Within PET-OMat-S (machine-learned potential), orthorhombic GaAlP2 (#26) is found to have a formation energy of -0.52 eV per atom. Within DFT-PBE, L12 NiPd3 is found to have a volume of 14.4 Å³ per atom. Within PBE+D3(BJ), a two-dimensional (2D) nanosheet of monoclinic NbSnSe2Te2 (#10) (1 layer) is found to have a work function of 5.12 eV. Within DFT-PBEsol, NaLi4ReO6 (C2) is found to have a mean distance from Na to its 4 nearest neighbours of 2.226 Å and a mean distance from Li to its 4 nearest neighbours of 2.080 Å. Within DFT (r2SCAN), V_N× (next to 2 Hf, 1 Ti and 3 Zr) in monoclinic Hf2Zr2TiN5 (#12) (30-atom cell, from the pure elements) is found to have a formation energy of 3.72 eV. trigonal HfWC (#156) was studied in DFT-PBEsol (remark: without LO-TO splitting), where its highest zone-center phonon frequency equals 659 cm⁻¹. Within DFT-PBE, C_N (site 2 of 4) in monoclinic GeSi2N4 (#9) (6.25% C) is found to have a net spin moment of the cell of 1 μB and a largest spin moment on one atom of 0.353 μB. orthorhombic FeCoNi2B2 (#42) was studied in vdW-DF-cx (remark: doubtful: it includes the strain energy of another functional's geometry), where its energy of mixing from FeNiB and CoNiB in the Fmmm structure equals 11.65 meV/atom.